When Al1 As2 Li1 O7 [No. 5] is calculated with GW (G₀W₀@PBE), the computed smallest direct gap is 5.744 eV.